Relaxed structures from a DFT study of the aqueous cleavage of the Ti-O bond of Ti(OH)3-OSi(OH)3 (a cluster model of a silicate of Ti) by HF with H3O⁺; 3 further explicit waters, its parts already together

They can include metastable forms and fragments. Learned potentials proposed many of the starting structures.

An intermediate (1 F, 16 H, 11 O, 1 Si and 1 Ti atoms, charge +1, singlet), relaxed in B3LYP-D4 in a continuum of water:
30
pbc="F F F"
O -0.885 1.267 3.23
Si -0.806 1.349 1.607
O 0.668 2.012 1.32
O -2.041 2.227 1.011
O -0.849 -0.133 0.905
Ti -0.463 -1.511 -0.167
O 1.224 -2.105 1.01
O -1.598 -1.078 -1.54
O 1.102 -0.506 -1.165
F -1.343 -2.853 0.677
O 2.611 0 1.751
O -2.068 1.634 -1.65
O 0.615 2.069 -1.444
O 0.257 -3.138 -1.467
H -1.676 0.897 3.65
H 0.83 2.207 0.367
H -2.211 2.102 0.043
H 1.018 -2.687 1.759
H -1.654 -1.583 -2.368
H 0.972 0.476 -1.334
H 2.015 -0.618 -0.858
H 2.928 0.027 2.667
H 2.007 0.771 1.662
H 1.774 -1.34 1.372
H -2.015 0.649 -1.71
H -2.714 1.918 -2.313
H -0.341 2.085 -1.698
H 1.091 2.606 -2.095
H 0.715 -3.87 -1.02
H 0.837 -2.874 -2.201

An intermediate (1 F, 16 H, 11 O, 1 Si and 1 Ti atoms, charge +1, singlet), relaxed in B3LYP-D4 in a continuum of water:
30
pbc="F F F"
O -0.408 1.362 3.33
Si -0.762 1.22 1.749
O 0.291 2.247 1.02
O -2.324 1.582 1.472
O -0.477 -0.294 1.18
Ti 0.046 -1.595 0.069
O 2.005 -1.498 0.891
O -1.439 -1.637 -1.009
O 1.066 -2.987 -1.276
F -0.223 -3.083 1.074
O 2.819 0.992 1.106
O -2.817 0.737 -1.066
O -0.453 1.965 -1.63
O 0.93 -0.271 -1.338
H -0.918 0.859 3.982
H 0.139 2.354 0.052
H -2.673 1.304 0.587
H 2.378 -0.57 1.024
H -1.489 -2.181 -1.813
H 1.227 -2.684 -2.184
H 0.715 -3.89 -1.345
H 3.276 1.24 1.924
H 1.997 1.533 1.092
H 2.697 -2.032 0.47
H -3.672 0.719 -1.522
H -2.451 -0.18 -1.11
H -1.397 1.673 -1.613
H -0.348 2.543 -2.401
H 1.846 0.003 -1.172
H 0.421 0.569 -1.543

An intermediate (1 F, 16 H, 11 O, 1 Si and 1 Ti atoms, charge +1, singlet), relaxed in B3LYP-D4 in a continuum of water:
30
pbc="F F F"
O 1.962 1.747 1.675
Si 1.169 0.325 1.62
O 0.273 0.192 2.991
O 2.167 -0.953 1.52
O 0.181 0.246 0.306
Ti -0.033 -1.331 -1.568
O -1.663 -0.014 -2.016
O -2.149 -0.988 1.992
O -0.223 -2.261 -2.892
F 1.382 -2.185 -0.671
O -2.332 1.163 0.292
O 1.218 0.103 -2.377
O 2.731 1.854 -1.007
O -1.395 -2.189 -0.265
H 2.353 1.991 0.805
H 0.074 0.985 3.512
H 2.007 -1.552 0.755
H -1.545 0.587 -2.77
H -2.726 -1.487 2.591
H 2.649 2.727 -1.428
H -1.392 -0.676 2.533
H -2.716 2.017 0.543
H -2.58 0.51 0.984
H -2.034 0.521 -1.267
H 1.68 -0.073 -3.212
H 1.77 0.745 -1.844
H -0.657 0.773 0.338
H 3.668 1.618 -1.111
H -2.173 -2.644 -0.623
H -1.668 -1.751 0.596

The products' complex (1 F, 16 H, 11 O, 1 Si and 1 Ti atoms, charge +1, singlet), relaxed in B3LYP-D4 in a continuum of water:
30
pbc="F F F"
O 1.547 1.026 4.735
Si 1.291 0.523 3.211
O 0.05 -0.561 3.257
O 2.647 -0.094 2.573
O 0.775 1.71 2.193
Ti 0.592 -1.073 -0.733
O 1.444 -0.478 -2.531
O -1.554 -0.839 -1.94
O 1.949 -1.102 0.198
F 0.411 -2.784 -1.389
O -0.393 -0.316 -4.375
O 0.187 0.969 -0.394
O -2.366 1.605 -1.022
O -0.74 -1.479 0.835
H 2.318 1.575 4.947
H 0.086 -1.294 3.893
H 2.535 -0.497 1.67
H 2.043 0.286 -2.523
H -2.056 -0.037 -1.665
H -2.993 1.708 -0.287
H -2.153 -1.592 -1.818
H -0.392 -1.048 -5.011
H -2.564 2.329 -1.637
H 0.83 -0.386 -3.329
H -0.723 1.311 -0.589
H 0.427 1.298 0.506
H 0.026 2.266 2.46
H -1.033 -0.575 -3.673
H -0.511 -1.161 1.748
H -1.681 -1.29 0.689

The reactants' complex (1 F, 16 H, 11 O, 1 Si and 1 Ti atoms, charge +1, singlet), relaxed in B3LYP-D4 in a continuum of water:
30
pbc="F F F"
O -2.464 0.699 -2.904
Si -2.191 0.127 -1.404
O -2.504 1.307 -0.317
O -3.074 -1.217 -1.138
O -0.596 -0.272 -1.337
Ti 0.988 -0.679 -0.628
O 0.215 -2.239 0.367
O 0.66 0.398 1.155
O 2.766 -1.138 0.53
F -2.102 -2.275 1.044
O -1.81 0.097 2.067
O 1.456 2.954 0.622
O 1.813 -1.537 -1.969
O 1.919 1.089 -1.2
H -3.353 0.993 -3.151
H -2.369 1.052 0.626
H -2.82 -1.719 -0.316
H -0.796 -2.286 0.682
H 0.876 1.361 1.152
H 3.624 -1.228 0.084
H -2.015 -0.852 1.847
H 2.918 -0.618 1.336
H -0.244 0.298 1.575
H -2.065 0.242 2.99
H 0.772 -2.718 1.002
H 0.801 3.64 0.418
H 2.738 -1.811 -2.075
H 2.178 3.404 1.09
H 1.851 1.894 -0.615
H 2.829 1.034 -1.534

The reactants' complex (1 F, 16 H, 11 O, 1 Si and 1 Ti atoms, charge +1, singlet), relaxed in B3LYP-D4 in a continuum of water:
30
pbc="F F F"
O -3.16 -0.67 -0.408
Si -2.072 0.383 -0.994
O -2.502 0.928 -2.464
O -1.923 1.749 -0.093
O -0.605 -0.363 -1.026
Ti 1.021 -0.869 -0.497
O 1.963 0.828 -1.193
O 1.053 0.302 1.27
O 2.875 -1.463 0.441
F -2.017 -1.841 1.602
O 0.558 2.943 -0.699
O -1.333 0.558 2.33
O 1.575 -1.849 -1.887
O 0.199 -2.276 0.697
H -2.834 -1.212 0.366
H -2.652 0.295 -3.182
H -1.793 1.564 0.867
H 1.441 1.695 -1.06
H 0.179 0.433 1.752
H 3.649 -1.707 -0.092
H -0.352 2.628 -0.495
H 3.2 -0.96 1.206
H 1.507 1.159 1.267
H 0.457 3.575 -1.428
H -1.464 0.815 3.255
H -1.676 -0.372 2.228
H 2.449 -2.216 -2.103
H 2.257 0.798 -2.118
H -0.757 -2.123 1.11
H 0.757 -2.733 1.346
